DFT results

r2SCAN+rVV10 run on C4H7NO6P2S2 (space group P-1) finished: energy of formation = -0.85 eV/atom
DFT-r2SCAN run on ordered Mg0.5Zn0.5Au (space group Fm-3m) finished: energy of formation = -0.43 eV/atom
DFT-r2SCAN run on CaLaPdGe2 (space group C2/m) finished: elastic constant (C11) = 93.2 GPa, elastic constant (C12) = 55.8 GPa, elastic constant (C13) = 40.2 GPa, elastic constant (C22) = 120 GPa, elastic constant (C23) = 61.1 GPa, elastic constant (C33) = 112 GPa
DFT-r2SCAN run on Ti3Nb2Al3 (space group Immm) finished: nearest neighbours (Ti–Ti) = 2.77 Å, nearest neighbours (Ti–Al) = 2.82 Å, nearest neighbours (Nb–Nb) = 2.83 Å
DFT-r2SCAN run on YAc(BO3)2 (space group C2/c) finished: mean Bader basin volume (Y) = 12.2 Å³, mean Bader basin volume (Ac) = 21.0 Å³, mean Bader basin volume (B) = 1.6 Å³, mean Bader basin volume (O) = 14.8 Å³
DFT-r2SCAN run on SrAg2SiSeS3 (space group P1) finished: hole mass (at 11° from [110]) = 0.32 m_e, hole mass (at 15° from [011]) = 0.39 m_e, hole mass (at 10° from [101]) = 0.75 m_e
DFT-HSE06 run on Ho2(CO3)3 (space group I213) (remark: 4f levels left out) finished: theoretical least direct gap = 7.90 eV
r2SCAN+rVV10 run on BaP2 (space group C2/m) finished: distance to the next valence band = 0.48 eV
r2SCAN+rVV10 run on C3H7N2NaO5 (space group P212121) finished: field gradient Vzz (Na) = -0.80 ×10²¹ V/m², field gradient's asymmetry (Na) = 0.46, quadrupole coupling size (Na) = 2.01 MHz, highest NQR line (Na) = 1.04 MHz
r2SCAN+U+rVV10 run on CoSb2O3Br2 (space group P-1) finished: gap slope with pressure = -17.5 meV/GPa, theoretical gap slope with log volume = 0.39 eV, theoretical least direct gap slope with log volume = 0.13 eV, log moment slope with log volume = 0.00, hydrostatic bulk modulus = 22.2 GPa
r2SCAN+rVV10 run on KTcCl5 (space group P-1) finished: net moment = 0.00 μB/atom
r2SCAN+rVV10 run on HgIBr3 (space group C2/m) finished: energy of formation = -0.25 eV/atom
DFT-r2SCAN run on IrSbP (space group P21/c) finished: distance to the next valence band = 0.00 eV
r2SCAN+rVV10 run on C14H6BiClN2O4 (space group P-1) finished: energy of formation = -0.33 eV/atom
DFT-r2SCAN run on TiVCrFe (space group P4mm) finished: resistivity times mean free path along worst axis = 11.0 ×10⁻¹⁶ Ω m², spin polarisation of current = -17 %
r2SCAN shifted to the HSE06 gap run on BeMnSe2 (space group I-42d) finished: refractive index at 589 nm (across c) = 2.55, refractive index at 589 nm (along c) = 2.51
DFT-r2SCAN run on SrIn (space group Fdd2) finished: electrons per atom (filled shells, In 5s) = 1.4, band centre from the Fermi level (filled shells, In 5s) = -5.26 eV, electrons per atom (filled shells, In 5p) = 2.8, band centre from the Fermi level (filled shells, In 5p) = -1.49 eV
r2SCAN+rVV10 run on LaAgTeS (space group R-3m) finished: field gradient Vzz (Te) = 1.28 ×10²¹ V/m², field gradient's asymmetry (Te) = 0.00, field gradient Vzz (S) = -0.55 ×10²¹ V/m², field gradient's asymmetry (S) = 0.00, quadrupole coupling size (S) = 0.922 MHz, highest NQR line (S) = 0.461 MHz
r2SCAN+U run on Tl2FeTiO6 (space group R3) finished: resistivity times mean free path along worst axis = 108 ×10⁻¹⁶ Ω m²
r2SCAN+rVV10 run on Cs2Mg2S3 (space group C2/m) finished: energy above hull = 22 meV/atom, cohesive energy = 3.64 eV/atom, density = 3.34 g/cm³
DFT-HSE06 run on Na3Er3ThTe8 (space group R-3m) (remark: 4f levels left out) finished: theoretical band gap = 1.77 eV
DFT-r2SCAN run on Ba4ZnIr3O12 (space group R-3m) finished: resistivity times mean free path along worst axis = 99.3 ×10⁻¹⁶ Ω m²
DFT-r2SCAN run on La2Ni4GaGe3 (space group P-4m2) finished: colour CIELAB (L*) = 74, colour CIELAB (a*) = 2, colour CIELAB (b*) = 7, colour CIELAB (C*) = 8
DFT-r2SCAN run on HfZr2NiCu2Al3 (space group Amm2) finished: unscreened plasma energy of free electrons = 2.44 eV, least unscreened plasma energy over polarisations = 1.61 eV, lowest plasmon = 15.80 eV, sunlight absorbed by an opaque piece = 43 %, daylight through a 10 nm film = 23 %, width of hyperbolic range = 0.00 eV